## TiSn₄S₉Se in P1, neutral missing S atom (site 5 of 9), 30-atom simulation cell, with respect to the elemental phases
r2SCAN+D3(BJ) results
defect formation energy: 2.24 eV

## Ca3MgAg2 in P4/mmm, neutral Mg vacancy, 24-atom cell, from the pure elements
r2SCAN results
defect formation energy: 0.76 eV

## AlB5P5As in Pm, neutral P vacancy (site 3 of 5), 24-atom cell, from the pure elements
revTPSS results
remark: doubtful: it includes the strain energy of another functional's geometry
defect formation energy: 3.67 eV

## strontium lanthanum cobalt hydride SrLaCoH₆ in F-43m, neutral missing La atom, 36-atom simulation cell, with respect to the elemental phases
PBEsol results
defect formation energy: 1.72 eV

## iron copper sulfide FeCu₄S₄ in I-42m, neutral missing Fe atom, 36-atom simulation cell, with respect to the elemental phases
PBEsol results
defect formation energy: 0.87 eV

## MgAl2Se4 in I-4, neutral Al-on-Mg antisite, 56-atom cell, from the pure elements
PBEsol results
remark: doubtful
defect formation energy: 2.22 eV

## Y₂RuPt₃Ga₄ intermetallic in P-4m2, neutral missing Ru atom, 40-atom simulation cell, with respect to the elemental phases
r2SCAN+SOC results
remark: doubtful: it includes the strain energy of another functional's geometry
defect formation energy: 0.39 eV

## lanthanum platinum silicide La₃PtSi₃ in P-1, neutral Kr interstitial, 28-atom simulation cell, with respect to the elemental phases
HSE06 results
remark: doubtful: it includes the strain energy of another functional's geometry
defect formation energy: 5.07 eV

## copper bismuth oxide Cu₆BiO₈ in Fm-3m, neutral O interstitial, 30-atom simulation cell, with respect to the elemental phases
SevenNet-0 (machine-learned potential) results
defect formation energy: 0.57 eV

## Sr₂Ag₄ZnAl₃ intermetallic in P-4m2, neutral missing Al atom (5-fold site), 40-atom simulation cell, with respect to the elemental phases
r2SCAN+SOC results
remark: doubtful: it includes the strain energy of another functional's geometry
defect formation energy: 0.70 eV

## SrMgIn₂Al intermetallic in I-4m2, neutral Sr-on-In antisite, 25-atom simulation cell, with respect to the elemental phases
N12 results
remark: doubtful: it includes the strain energy of another functional's geometry
defect formation energy: 1.85 eV

## Ir₇In intermetallic in Fm-3m, neutral B interstitial, Ir-rich case, periodic cell with 32 atoms
PBEsol results
remark: doubtful
defect formation energy: 0.96 eV